At the HSE06 level, La4(BH4)2(BO3)3(OH) [C2] shows an E_form of -1.97 eV per atom.
At the r²SCAN+rVV10 level, LiInO2 [I41/amd] shows an E_form of -2.00 eV per atom.
According to r²SCAN, KPdH2 [#63] has an E_form of -0.23 eV per atom.
According to r²SCAN, Ni2GeAs [#187] has an E_form of -0.28 eV per atom.
According to r²SCAN+rVV10, Cs2KSc3Hf2S10 [#12] has an E_form of -2.01 eV per atom.
According to r²SCAN+rVV10, ScBr2F [#71] has an E_form of -2.73 eV per atom.
At the r²SCAN+rVV10 level, BiSbI2 [#12] shows an E_form of -0.31 eV per atom.
At the r²SCAN level, Hf3Zr3TcSb2 [#189] shows an E_form of -0.57 eV per atom.
According to rev-vdW-DF2, BiNbS2 [#187] has an E_form of -0.91 eV per atom.
At the r²SCAN level, ordered Hf2Ga0.5Al0.5C [#187] shows an E_form of -0.81 eV per atom.
According to HSE06+D3, La2Bi3Te3I9 [Cm] has an E_form of -0.98 eV per atom.
At the r²SCAN+rVV10 level, ZnAl2GeN4 [Pc] shows an E_form of -1.03 eV per atom.